First-principles data

When PF3 adsorbed on Ru(0001) precovered with 3.8 N per nm² (1.59 nm² cell) is calculated with r²SCAN+rVV10//rev-vdW-DF2 (remark: the same calculation in rev-vdW-DF2 missed its lab check on clean surfaces; the clean surface's cell may differ in width), the adsorption energy penalty vs. the clean surface (positive = weaker binding) is 0.19 eV.

When CHOH adsorbed on the Mo(110) surface precovered with 10.7 × 10^14 O atoms/cm² (slab area 1.12 × 10⁻¹⁴ cm² per cell) is calculated with optB88-vdW//rev-vdW-DF2 (remark: the same calculation in rev-vdW-DF2 missed its lab check on clean surfaces; an adsorbed state may be short-lived; the layer has a lower arrangement that the search missed), the adsorption energy penalty vs. the clean surface (positive = weaker binding) is 0.20 eV.